DFT results

[HSE06] In2Te2S (Imm2): calculated min. direct gap = 1.82 eV, calculated energy gap including spin-orbit interaction = 1.63 eV
[r2SCAN] Sc2In4O9 (P-3c1): elongation of the equilibrium crystal habit = 1, equilibrium morphology flatness = 1.071, dominant facet family's share of the equilibrium crystal shape (ECS) area = 49 %, area-weighted mean surface energy from the Wulff construction = 1.42 J m-2, formation energy of a 5 nm nanoparticle = -2.338 eV atom⁻¹, sphericity of the Wulff shape = 0.94
[DD-r2SCANH] Er4O4S3 (Amm2) (remark: 4f levels left out): minimum direct energy gap less the fundamental gap with the dielectric-dependent hybrid DD-r²SCANH = 0.00 eV
[r2SCAN] La4Mg3Ir2 (P2/m): calculated E_gap = 0.00 eV
[r2SCAN+rVV10] Sc2PtSi (Amm2): K0 = 118 GPa
[r2SCAN+rVV10] Zr2AsTe2 (R-3m): volume = 26.3 Å³ per atom
[r2SCAN] LiAlTe2 (lithium aluminum telluride) (I-42d), V_Al× defect: ΔM_tot per vacancy = 1 Bohr magnetons
[a hydrogen-like model (on r2SCAN's band mass)] Bi2O2S (bismuth oxysulfide) (Pnnm), H_i defect (remark: a hydrogen-like estimate): donor level below the CBM = 0.00 eV, deepest defect level measured from the nearest band edge = 0.00 eV